SbAsTe3(001) surface (C2/m, #12), As-terminated, with Te beneath by r2SCAN+rVV10 → out-of-plane displacement of outer arsenic atoms (positive away from the slab centre) -0.23 Å
Ni3Ge(101) surface (I4/mmm, #139), terminated by half a plane of Ni, with Ni and Ge beneath by r2SCAN meta-GGA → out-of-plane displacement of outer nickel atoms (positive away from the slab centre) -0.22 Å
Pd5HgSe (P4/mmm), (001) surface, ending in half a plane of Se over 2 Pd by r2SCAN meta-GGA → out-of-plane displacement of outer selenium atoms (positive away from the slab centre) -0.28 Å
Sc6Sb5Se(010) surface (C2/m, #12), Sc2Sb2-terminated, with Sc2SbSe beneath by r2SCAN meta-GGA → out-of-plane displacement of outer scandium atoms (positive away from the slab centre) -0.28 Å, out-of-plane displacement of outer antimony atoms (positive away from the slab centre) 0.19 Å
CoAs2(100) surface (Pnnm, #58), As-terminated, with Co beneath by r2SCAN meta-GGA → out-of-plane displacement of outer arsenic atoms (positive away from the slab centre) 0.01 Å
AlCa3Sb3(101) surface (Pnma, #62), terminated by half a plane of Ca2Sb2, with Ca beneath by r2SCAN+rVV10 → out-of-plane displacement of outer calcium atoms (positive away from the slab centre) 0.01 Å, out-of-plane displacement of outer antimony atoms (positive away from the slab centre) -0.05 Å
Sr2InNbO6 (P21/c), (010) surface, ending in O over O by r2SCAN meta-GGA → out-of-plane displacement of outer oxygen atoms (positive away from the slab centre) -0.10 Å
V2SrO5(010) surface (Pmmn, #59), O-terminated, with V, O and SrO beneath by r2SCAN+U → out-of-plane displacement of outer oxygen atoms (positive away from the slab centre) 0.02 Å
FeK3O3(11-1) surface (C2/m, #12), K-terminated, with K2O beneath by r2SCAN+U → out-of-plane displacement of outer potassium atoms (positive away from the slab centre) -0.21 Å
La2Si3O9(100) surface (C2/m, #12), O-terminated, with LaO beneath by r2SCAN meta-GGA → out-of-plane displacement of outer oxygen atoms (positive away from the slab centre) 0.13 Å
SnVO5P(001) surface (P-1, #2), SnO-terminated, with O beneath by r2SCAN+U → out-of-plane displacement of outer tin atoms (positive away from the slab centre) -0.07 Å, out-of-plane displacement of outer oxygen atoms (positive away from the slab centre) 0.02 Å
La3AlCrS7 (P21), (100) surface, ending in La over LaS2 by r2SCAN meta-GGA → out-of-plane displacement of outer lanthanum atoms (positive away from the slab centre) -0.48 Å
V2Ca2BaO8(01-12) surface (R-3, #148), O-terminated, with Ca, O and V beneath by r2SCAN meta-GGA → out-of-plane displacement of outer oxygen atoms (positive away from the slab centre) 0.19 Å
Au2Y3(110) surface (P4/mbm, #127), terminated by half a plane of Y, with Y beneath by r2SCAN meta-GGA → out-of-plane displacement of outer yttrium atoms (positive away from the slab centre) -0.24 Å
MoGdO4Cl(110) surface (C2/m, #12), Cl-terminated, with O beneath by r2SCAN meta-GGA → out-of-plane displacement of outer chlorine atoms (positive away from the slab centre) 0.55 Å
Co2BiBP2O10(100) surface (P21/m, #11), terminated by B (out of BO2), with 2 O, 2 O (out of BO2) and O beneath by r2SCAN+U → out-of-plane displacement of outer boron atoms (positive away from the slab centre) -0.45 Å